First-principles data

amorphous InGaZnO4 (a-InGaZnO4), Ga atom (bonded to 5 O; to 6 O without the defect; 2.35 Å from the defect) at interstitial H (charge -1; as a hydroxyl; nearest metals Zn at 2.2 Å, Zn at 2.3 Å, Ga at 2.4 Å, In at 2.7 Å and In at 3.0 Å) | LAK on r2SCAN geometries (remark: such values missed their lab check; a learned potential made the glass; it may ionize in a larger cell; metals trap two of the electrons, and in HSE06 such forms are almost never as stable as charge +1; includes a lasting rearrangement of the glass; the sign means little, as η is near 1) | C_Q (e²qQ/h) of ⁷¹Ga 15.3 MHz
amorphous Ga2O3 (a-Ga2O3), Ga atom (bonded to 4 O; 3.80 Å from the defect) at an O vacancy (charge 0; the missing O was bonded to 2 Ga; nearest metals Ga at 1.3 Å, Ga at 1.6 Å, Ga at 3.0 Å, Ga at 3.5 Å and Ga at 3.7 Å) | HSE06 on r2SCAN geometries (remark: such values missed their lab check; a learned potential made the glass; includes a lasting rearrangement of the glass; the sign means little, as η is near 1) | C_Q (e²qQ/h) of ⁷¹Ga -20.9 MHz
amorphous Ga-Zn oxide (Ga:Zn = 5:1), Ga atom (bonded to 4 O at 1.81 to 1.84 Å), defect-free, quenched sample 1 | r2SCAN with semicore states (remark: such values missed their lab check; a learned potential made the glass) | C_Q (e²qQ/h) of ⁷¹Ga -8.8 MHz
amorphous In-Ga-Zn-O (In:Ga:Zn = 2:3:1), Ga atom (bonded to 4 O; 2.98 Å from the defect) at interstitial H (charge -1; as H on metal; nearest metals In at 1.8 Å, Ga at 1.8 Å, Zn at 2.8 Å, Ga at 3.0 Å and In at 3.1 Å) | HSE06 on r2SCAN geometries (remark: such values missed their lab check; a learned potential made the glass; usually not the lowest form at this charge; the sign means little, as η is near 1) | C_Q (e²qQ/h) of ⁷¹Ga -20.6 MHz